Relaxed structures from a DFT study of cyclo[C(CO)CHCHCHCH] adsorbed on Ir(100)

They can include metastable forms and reference structures, such as a clean host or a free molecule. Learned potentials proposed many of the starting structures, and made any amorphous part.

A slab (C6H4Ir80O), relaxed in rev-vdW-DF2 with the first 48 atoms held:
91
Lattice="10.9144 0 0 0 10.9144 0 0 0 25" pbc="T T F"
Ir 0 0 6
Ir 2.729 0 6
Ir 5.457 0 6
Ir 8.186 0 6
Ir 0 2.729 6
Ir 2.729 2.729 6
Ir 5.457 2.729 6
Ir 8.186 2.729 6
Ir 0 5.457 6
Ir 2.729 5.457 6
Ir 5.457 5.457 6
Ir 8.186 5.457 6
Ir 0 8.186 6
Ir 2.729 8.186 6
Ir 5.457 8.186 6
Ir 8.186 8.186 6
Ir 1.364 1.364 7.929
Ir 4.093 1.364 7.929
Ir 6.822 1.364 7.929
Ir 9.55 1.364 7.929
Ir 1.364 4.093 7.929
Ir 4.093 4.093 7.929
Ir 6.822 4.093 7.929
Ir 9.55 4.093 7.929
Ir 1.364 6.822 7.929
Ir 4.093 6.822 7.929
Ir 6.822 6.822 7.929
Ir 9.55 6.822 7.929
Ir 1.364 9.55 7.929
Ir 4.093 9.55 7.929
Ir 6.822 9.55 7.929
Ir 9.55 9.55 7.929
Ir 0 0 9.859
Ir 2.729 0 9.859
Ir 5.457 0 9.859
Ir 8.186 0 9.859
Ir 0 2.729 9.859
Ir 2.729 2.729 9.859
Ir 5.457 2.729 9.859
Ir 8.186 2.729 9.859
Ir 0 5.457 9.859
Ir 2.729 5.457 9.859
Ir 5.457 5.457 9.859
Ir 8.186 5.457 9.859
Ir 0 8.186 9.859
Ir 2.729 8.186 9.859
Ir 5.457 8.186 9.859
Ir 8.186 8.186 9.859
Ir 1.361 1.374 11.833
Ir 4.081 1.376 11.825
Ir 6.82 1.361 11.807
Ir 9.552 1.366 11.82
Ir 1.367 4.09 11.833
Ir 4.083 4.097 11.833
Ir 6.821 4.095 11.806
Ir 9.553 4.092 11.829
Ir 1.365 6.818 11.829
Ir 4.091 6.82 11.82
Ir 6.824 6.826 11.807
Ir 9.558 6.814 11.825
Ir 9.545 9.548 11.807
Ir 1.362 9.551 11.806
Ir 4.096 9.552 11.807
Ir 6.82 9.552 11.808
Ir 8.186 0.001 13.635
Ir 5.491 2.727 13.63
Ir 8.174 2.725 13.633
Ir 5.469 5.463 13.633
Ir 8.15 5.459 13.633
Ir 2.733 8.198 13.633
Ir 5.457 8.186 13.635
Ir 8.178 8.194 13.632
Ir 10.912 8.221 13.633
Ir 2.731 10.881 13.63
Ir 5.46 10.912 13.634
Ir 10.909 10.902 13.633
Ir 10.909 2.725 13.69
Ir 2.732 5.463 13.691
Ir 2.784 2.673 13.768
Ir 10.86 5.511 13.818
C 0.548 3.18 15.71
C 0.812 4.644 15.678
C 2.276 4.912 15.71
C 1.888 2.559 15.82
C 2.899 3.574 15.82
C 10.698 5.671 15.806
H 2.027 1.556 16.221
H 3.904 3.437 16.219
H 10.64 2.815 16.338
H 2.638 5.735 16.338
O 10.1 6.267 16.654

A slab (C6H4Ir80O), relaxed in rev-vdW-DF2 with the first 48 atoms held:
91
Lattice="10.9144 0 0 0 10.9144 0 0 0 25" pbc="T T F"
Ir 0 0 6
Ir 2.729 0 6
Ir 5.457 0 6
Ir 8.186 0 6
Ir 0 2.729 6
Ir 2.729 2.729 6
Ir 5.457 2.729 6
Ir 8.186 2.729 6
Ir 0 5.457 6
Ir 2.729 5.457 6
Ir 5.457 5.457 6
Ir 8.186 5.457 6
Ir 0 8.186 6
Ir 2.729 8.186 6
Ir 5.457 8.186 6
Ir 8.186 8.186 6
Ir 1.364 1.364 7.929
Ir 4.093 1.364 7.929
Ir 6.822 1.364 7.929
Ir 9.55 1.364 7.929
Ir 1.364 4.093 7.929
Ir 4.093 4.093 7.929
Ir 6.822 4.093 7.929
Ir 9.55 4.093 7.929
Ir 1.364 6.822 7.929
Ir 4.093 6.822 7.929
Ir 6.822 6.822 7.929
Ir 9.55 6.822 7.929
Ir 1.364 9.55 7.929
Ir 4.093 9.55 7.929
Ir 6.822 9.55 7.929
Ir 9.55 9.55 7.929
Ir 0 0 9.859
Ir 2.729 0 9.859
Ir 5.457 0 9.859
Ir 8.186 0 9.859
Ir 0 2.729 9.859
Ir 2.729 2.729 9.859
Ir 5.457 2.729 9.859
Ir 8.186 2.729 9.859
Ir 0 5.457 9.859
Ir 2.729 5.457 9.859
Ir 5.457 5.457 9.859
Ir 8.186 5.457 9.859
Ir 0 8.186 9.859
Ir 2.729 8.186 9.859
Ir 5.457 8.186 9.859
Ir 8.186 8.186 9.859
Ir 1.339 1.365 11.826
Ir 4.1 1.367 11.812
Ir 6.819 1.361 11.827
Ir 9.555 1.352 11.835
Ir 1.354 4.096 11.803
Ir 4.102 4.09 11.801
Ir 6.828 4.094 11.81
Ir 9.548 4.102 11.813
Ir 1.354 6.82 11.809
Ir 4.111 6.813 11.8
Ir 6.83 6.826 11.83
Ir 9.558 6.832 11.833
Ir 4.107 9.548 11.796
Ir 6.819 9.545 11.847
Ir 9.552 9.545 11.842
Ir 1.356 9.556 11.829
Ir 8.166 0.006 13.648
Ir 2.753 0.054 13.624
Ir 5.46 2.742 13.641
Ir 8.179 2.74 13.641
Ir 2.728 2.753 13.622
Ir 10.91 2.768 13.64
Ir 2.735 5.424 13.614
Ir 5.464 5.44 13.639
Ir 0.005 5.47 13.646
Ir 8.185 5.458 13.642
Ir 2.764 8.104 13.619
Ir 10.867 0.104 13.745
Ir 5.442 8.186 13.71
Ir 8.206 8.183 13.664
Ir 5.421 10.894 13.722
Ir 0.047 8.178 13.783
C 0.82 9.395 15.262
C 2.314 9.407 15.523
C 3.206 8.25 15.664
C 4.62 8.743 15.681
C 4.57 10.247 15.68
C 3.123 10.642 15.661
O 0.131 10.356 15.774
H 2.901 7.343 16.19
H 2.752 0.57 16.251
H 5.322 8.266 16.376
H 5.233 10.77 16.38

A slab (C6H4Ir80O), relaxed in rev-vdW-DF2 with the first 48 atoms held:
91
Lattice="10.9144 0 0 0 10.9144 0 0 0 25" pbc="T T F"
Ir 0 0 6
Ir 2.729 0 6
Ir 5.457 0 6
Ir 8.186 0 6
Ir 0 2.729 6
Ir 2.729 2.729 6
Ir 5.457 2.729 6
Ir 8.186 2.729 6
Ir 0 5.457 6
Ir 2.729 5.457 6
Ir 5.457 5.457 6
Ir 8.186 5.457 6
Ir 0 8.186 6
Ir 2.729 8.186 6
Ir 5.457 8.186 6
Ir 8.186 8.186 6
Ir 1.364 1.364 7.929
Ir 4.093 1.364 7.929
Ir 6.822 1.364 7.929
Ir 9.55 1.364 7.929
Ir 1.364 4.093 7.929
Ir 4.093 4.093 7.929
Ir 6.822 4.093 7.929
Ir 9.55 4.093 7.929
Ir 1.364 6.822 7.929
Ir 4.093 6.822 7.929
Ir 6.822 6.822 7.929
Ir 9.55 6.822 7.929
Ir 1.364 9.55 7.929
Ir 4.093 9.55 7.929
Ir 6.822 9.55 7.929
Ir 9.55 9.55 7.929
Ir 0 0 9.859
Ir 2.729 0 9.859
Ir 5.457 0 9.859
Ir 8.186 0 9.859
Ir 0 2.729 9.859
Ir 2.729 2.729 9.859
Ir 5.457 2.729 9.859
Ir 8.186 2.729 9.859
Ir 0 5.457 9.859
Ir 2.729 5.457 9.859
Ir 5.457 5.457 9.859
Ir 8.186 5.457 9.859
Ir 0 8.186 9.859
Ir 2.729 8.186 9.859
Ir 5.457 8.186 9.859
Ir 8.186 8.186 9.859
Ir 1.356 1.357 11.836
Ir 4.081 1.359 11.834
Ir 6.801 1.375 11.806
Ir 9.555 1.354 11.827
Ir 1.365 4.083 11.817
Ir 4.086 4.097 11.813
Ir 6.813 4.099 11.803
Ir 9.559 4.087 11.807
Ir 1.377 6.818 11.812
Ir 4.1 6.83 11.836
Ir 6.812 6.819 11.816
Ir 9.563 6.808 11.803
Ir 9.562 9.542 11.825
Ir 1.364 9.555 11.834
Ir 4.097 9.552 11.849
Ir 6.819 9.555 11.802
Ir 2.725 2.727 13.642
Ir 5.45 2.749 13.638
Ir 10.91 2.729 13.649
Ir 8.18 2.766 13.617
Ir 0.003 5.448 13.634
Ir 5.46 5.448 13.644
Ir 8.191 5.445 13.625
Ir 2.729 5.454 13.64
Ir 0.021 8.147 13.636
Ir 2.724 8.18 13.65
Ir 8.2 8.154 13.626
Ir 2.706 0.001 13.664
Ir 5.463 0 13.696
Ir 8.164 0.072 13.664
Ir 5.511 8.211 13.724
Ir 10.855 10.864 13.785
C 7.895 8.654 15.638
C 8.54 9.996 15.612
C 10.041 10.304 15.637
C 7.514 0.095 15.736
C 6.401 8.88 15.655
C 6.174 10.365 15.691
H 7.679 1.082 16.17
H 8.325 7.876 16.279
H 5.821 8.268 16.359
H 5.389 10.742 16.358
O 10.69 10.355 16.656
